DFT results

We ran r²SCAN on a dilute Cu solute in Zr7C6 (R-3m) and found that its V(cell with one Cu solute) − V(pristine cell) is 6.2 Å³.